Computed values

Within r2SCAN0, AlBGa4P6 (P3m1, no. 156) is found to have a theoretical band gap of 2.3 eV.
PdPtSi4 (P4/mmm, no. 123) was studied in DFT-PBEsol, where its volume equals 16 Å³ per atom.
CoLaSi2 (Cmcm, no. 63) was studied in DFT-r2SCAN, where its density of states within about 0.2 eV of the Fermi level equals 0.479 states/eV per atom, its spin polarisation near the Fermi level equals 13.22 % and its largest spin moment on one atom equals 0.830 μB.
Within DFT-PBEsol, O8TiZn6 (Fm-3m, no. 225) (+1.5% axial strain along [111] at fixed cross-section) is found to have a lowest optical phonon at the zone centre (negative if imaginary) of 49.25 cm⁻¹, a mean electronic relative permittivity of 5.382, a long-wavelength refractive index (mean over directions) of 2.320 and a birefringence (extraordinary less ordinary index) of 0.012.
Within DFT-HSE06, CaO4W (P2/c, no. 13) is found to have a theoretical smallest direct gap of 5.134 eV.
C3Ge2Si5 (I-4m2, no. 119) (under biaxial strain of -1.6% in the (001) plane) was studied in DFT-HSE06, where its theoretical band gap equals 0.0 eV.
LaTaN2O (Ima2) was studied in DFT-PBEsol, where its lattice constant a equals 7.868 Å, its lattice constant b equals 5.767 Å, its lattice constant c equals 5.739 Å, its density equals 9.281 g/cm³ and its mean distance to the nearest neighbour equals 2.095 Å.
Within optB88-vdW, AuFSSr (P4/nmm, no. 129) (remark: without LO-TO splitting) is found to have a highest zone-center phonon of 306 cm⁻¹.
Within DFT-r2SCAN, Pt2SO (Fmmm) is found to have a volume of 16 Å³ per atom.
Within DFT-PBEsol, La2CaAl (P4/mmm) (remark: doubtful: it relaxed to a cell whose proportions differ from the given one's by over 8%) is found to have a density of states within about 0.2 eV of the Fermi level of 1.397 states/eV per atom, a mean Fermi velocity of 2.662 10⁵ m/s, an elastic constant C11 of 44.18 GPa, an elastic constant C12 of 10.03 GPa, an elastic constant C13 of 29.37 GPa and an elastic constant C33 of 26.67 GPa.
K2CaZnSTe2 (Cm) was studied in PET-OMat-S (machine-learned potential), where its shear modulus (Hill average) equals 8.57 GPa, its Young's modulus (Hill average) equals 22.13 GPa, its Poisson's ratio (Hill average) equals 0.292, its longitudinal speed of sound in a polycrystal equals 3.002 km/s, its transverse speed of sound in a polycrystal equals 1.628 km/s and its elastic Debye temperature equals 166.0 K.
CsVTe3 (C2221) (on the lattice of CsVSe3) was studied in DFT-PBEsol, where its density of states within about 0.2 eV of the Fermi level equals 0.283 states/eV per atom.
Within BLYP, AgCuTi (I4mm, no. 107) is found to have a density of states within about 0.2 eV of the Fermi level of 0.621 states/eV per atom, a mean Fermi velocity of 2.511 10⁵ m/s, a spin polarisation near the Fermi level of 4.89 % and a largest spin moment on one atom of 0.329 μB.
Bi2SO6 (Ccce) was studied in DFT-r2SCAN, where its mean electronic relative permittivity equals 4.801 and its long-wavelength refractive index (mean over directions) equals 2.191.
Within rVV10, AsOF (P-1) is found to have a lowest optical phonon at the zone centre (negative if imaginary) of 90.41 cm⁻¹.
AgLaLi2P2 (P-3m1, no. 164) (+1.5% strain applied along the [0001] axis) was studied in PBEsol+D3(BJ), where its volume equals 17 Å³ per atom.
CoPdSi2 (Pmc21) was studied in r2SCAN+rVV10, where its formation energy equals -0.5 eV per atom.
CaPbSSe (R3m, no. 160) was studied in DFT-PBEsol, where its volume equals 26 Å³ per atom.
Pb4S3SnTe2 (Imm2, no. 44) was studied in revPBE0, where its volume equals 31 Å³ per atom.
Cu10InSn (C2/m, no. 12) (under biaxial strain of -2.4% in the (010) plane) was studied in DFT-PBEsol (remark: without LO-TO splitting), where its highest zone-center phonon equals 256 cm⁻¹.
Rb2OsO2F4 (C2/m) was studied in SevenNet-l3i5 (machine-learned potential), where its shear modulus (Hill average) equals 9.29 GPa, its Young's modulus (Hill average) equals 24.26 GPa, its Poisson's ratio (Hill average) equals 0.306, its longitudinal speed of sound in a polycrystal equals 2.580 km/s, its transverse speed of sound in a polycrystal equals 1.364 km/s and its elastic Debye temperature equals 175.4 K.
HfMoV4 (F-43m, no. 216) was studied in DFT-r2SCAN, where its volume equals 15 Å³ per atom.
I6MgRbSb (P312, no. 149) (pressurized to 4 GPa) was studied in DFT-r2SCAN, where its lattice constant a equals 7.472 Å, its lattice constant c equals 7.003 Å, its density equals 4.869 g/cm³, its mean distance to the nearest neighbour equals 2.914 Å, its shortest distance from Rb to its first shell of neighbours equals 3.327 Å and its longest distance from Rb to its first shell of neighbours equals 3.327 Å.
AlO4V (F-43m, no. 216) was studied in DFT-PBEsol, where its Poisson's ratio (Hill average) equals 0.392, its longitudinal speed of sound in a polycrystal equals 8.341 km/s, its transverse speed of sound in a polycrystal equals 3.510 km/s and its elastic Debye temperature equals 428.0 K.